According to the study of adsorption in HSE06 (starting from r2SCAN's structures), the (210) surface plane of CaAgSb (space group No. 62) has an oxygen adsorption energy calculated with the HSE06 hybrid functional of 0.12 eV, a sulfur adsorption energy calculated with the HSE06 hybrid functional of -0.71 eV and an E_ads(O) − E_ads(S) (HSE06) of 0.83 eV. At the r2SCAN meta-GGA level, Li3GdP2 (space group P-3m1) shows a G of 55 GPa and a Young's modulus E of 128 GPa.